First-principles data

[DFT-LDA] Ru2AuAl3 in P4/mmm, (110) surface, 6.5 Å film: E_vac − E_F = 5.08 eV
[r2SCAN+SOC] Ag5 Au3 Pd1 Sn3 in P3m1, neutral Pd vacancy, supercell size: 48 atoms, reference: pure elements (remark: doubtful: it includes the strain energy of another functional's geometry): E_f = 1.03 eV
[r2SCAN meta-GGA] Ag1 Al1 Co2 in P3m1, (11-20) facet, t_film = 5.4 Å: E_vac − E_F = 4.19 eV
[DFT (PBEsol)] hexagonal BaBr2 in P-62m, (10-10) surface, 21.9 Å film: surface energy per unit area = 0.24 J/m²
[r2SCAN meta-GGA] Fe2C (diiron carbide), film with its surfaces parallel to the (010) planes, thickness of about 10 Å, with substitution of the outermost Fe by Mn: magnetization M = 1.40 μB/atom
[HISS] Cu2CrS4 in P-42m, sheet, 1 layer: calculated smallest direct gap = 1.927 eV
[r2SCAN+rVV10] LaFeCN in P4/nmm: DOS near E_F (about ±0.4 eV) = 0.388 states/eV per atom
[DFT (PBEsol)] Al1 La2 Pt1 in R3m, (11-20) facet, t_film = 9.1 Å: DOS near E_F (about ±0.2 eV) = 0.970 states/eV per atom
[HISS] In1 Mg1 Sc1 Zn1 in F-43m, (110) facet, t_film = 16.8 Å: DOS near E_F (about ±0.2 eV) = 0.354 states/eV per atom
[HSEsol] ordered RhIn0.2Al0.8 in P4/mmm: DOS near E_F (about ±0.4 eV) = 0.187 states/eV per atom
[r2SCAN meta-GGA] Li1 O9 Ru2 Sr3 in P-3, W substituting for Sr (site 1 of 2), substitution level 1/9: volume change per atom = 2.478 %
[DFT (PBEsol)] Co1 La1 in P63/mmc, Ir substituting for Co, substitution level 1/16 (remark: doubtful): cell spin magnetic moment = 7.886 μB
[r2SCAN+rVV10] Ti3NbRu4 in P4/mmm, (110) surface, 8.7 Å film: E_vac − E_F = 4.66 eV
[HSE06 hybrid DFT] Ag1 Ca1 Sr1 in C2/m, (110) facet, t_film = 16.1 Å: calculated band gap = 0.00 eV
[HISS] monoclinic cerium orthoniobate: largest atomic spin magnetic moment = 0.935 μB
[HSE06 hybrid DFT] Fe3Pt in I4/mmm, (100) surface, 9.1 Å film (remark: doubtful: the run may have ended in a false, metastable or unconverged electronic or spin state): DOS near E_F (about ±0.2 eV) = 0.305 states/eV per atom, spin polarisation in the vicinity of the Fermi level = -29.47 %, largest atomic spin magnetic moment = 3.427 μB
[r2SCAN+SOC] C2 Ge1 Si2 Sn1 in P63mc, As substituting for Sn, substitution level 1/8: DOS near E_F (about ±0.4 eV) = 0.151 states/eV per atom
[GAM] Hf5 N7 V1 Zr1 in R3m (remark: not the ground state; doubtful): DOS near E_F (about ±0.4 eV) = 0.422 states/eV per atom
[r2SCAN meta-GGA] Ca1 O6 Sr5 in C2/m: calculated largest E_g near the Fermi energy = 3.832 eV, calculated HOMO-LUMO energy gap ΔE_HL = 3.832 eV
[r2SCAN meta-GGA] K1 Na1 Pd1 S2 in Cmc21, neutral Pd vacancy, cell size N_atoms = 50: largest atomic spin magnetic moment = 0.216 μB
[DFT (PBEsol)] In3 Rh2 Sc3 in P-62m, (10-10) facet, t_film = 12.8 Å: surface energy per unit area = 1.63 J/m²
[DFT (PBEsol)] CaGa4O7 in C2/c, C substituting for O (site 1 of 4), 1 in 14: ΔE_sub = 7.83 eV
[DFT (PBEsol)] Al1 Mn2 Mo1 in P4/mmm: atomic volume = 12.5 Å³ per atom
[r2SCAN-L] La6 Pd1 Rh4 in I-42m, Ni substituting for Pd, substitution level 1/4 (remark: doubtful: it includes the strain energy of another functional's geometry): ΔE_sub = 0.96 eV
[HSE06 hybrid DFT] RbAgHgSe2 in C2/m: calculated smallest direct gap = 0.848 eV
[PET-MAD-S 1.6 (machine-learned potential)] B1 C5 Si4 Ti10 in P2/m: arithmetic mean of the Voigt and Reuss shear moduli = 115.3 GPa, Young's modulus (Voigt–Reuss–Hill average) = 279.7 GPa, frequency of the highest optical mode at Γ in the computed cell = 711.1 cm^-1, ΔH_mix relative to Ti5C3Si2 (R-3m) and Ti5B3Si2 (R-3m) = -4.937 meV/atom, Hill-averaged Poisson ratio = 0.212, longitudinal wave speed c_L in a polycrystal = 8.508 km/s
[DFT-LDA] Ti5Sb3, (101) film, about 7 Å thick, with Nb for the outermost Ti: DOS near E_F (about ±0.2 eV) = 0.983 states/eV per atom
[DFT (PBEsol)] Cu1 Ta1 Ti1 in P4/nmm, (100) facet, t_film = 4.8 Å: calculated band gap = 0.00 eV
[PET-OMat-S (machine-learned potential)] Fe7 Si1 in I4/mmm, (100) facet, t_film = 7.9 Å: surface energy per unit area = 2.37 J/m²
[HSE06 hybrid DFT] Gadox (gadolinium oxysulphide), (10-11) facet, t_film = 11.8 Å: magnetization M = 2.80 μB/atom
[MACE-MPA-0 (machine-learned potential)] TaCoCuAl in P4mm: atomic volume = 13.4 Å³ per atom
[HSE06 hybrid DFT] C2 Ta3 in R-3m: DOS near E_F (about ±0.2 eV) = 0.220 states/eV per atom